Calculated properties

PBEsol gives V_{N}^× in Al4NP2As [Pmm2] (32-atom cell, from the pure elements) a ΔE_f of 3.23 eV.
PBEsol predicts that Ta2TeSe2 [Pm] has a ΔH_f of -0.62 eV atom⁻¹.
LDA gives Hg_{Au} in AuPd [R-3m] (1 in 16) (remark: doubtful: it includes the strain energy of another functional's geometry) a substitution energy of -0.88 eV.
GW (G0W0 from r2SCAN) gives Mo2CuYO8 [P-1] an index of refraction n for 193 nm light of 1.848 and an imaginary refractive index (193 nm) of 1.364.
r2SCAN predicts that Be_{O} in barium nickel trioxide [P63mc] (4.17% Be) (remark: doubtful: the cell isn't fully relaxed) has a cell spin magnetic moment of 4 Bohr magnetons and a maximum site-projected spin moment of 0.808 Bohr magnetons.
v2-sregTM predicts that Bi_{Si} in Al3Co3Si [R-3m] (1 in 4) has a density of states within about 0.4 eV of the Fermi energy of 0.457 states/eV per atom, a degree of spin polarisation around E_F of 5.86 % and a maximum site-projected spin moment of 0.544 Bohr magnetons.
HSE06 gives GaAlTeSe4 [I-4] a ΔH_f of -0.61 eV atom⁻¹.
PBEsol gives AlNiMoTa (110) [F-43m] (6.5 Å film) an E_surf of 2.33 J m-2.
LDA gives ScHf3Te8 [C2/m] a density of states within about 0.4 eV of the Fermi energy of 0.299 states/eV per atom.
PBEsol predicts that CuAg2SbS4 [I-42m] (remark: doubtful: the average over energy may be far from the value at the Fermi level itself, and can even change the other way) has a density of states within about 0.4 eV of the Fermi energy of 0.278 states/eV per atom.
PBEsol predicts that Cd2Zn2Ca3 [Immm] has a mean atomic volume of 25.1 Å³ per atom.
r2SCAN predicts that Ge2Si2C (010) [Cm] (7.2 Å film) has an IP of 5.02 eV.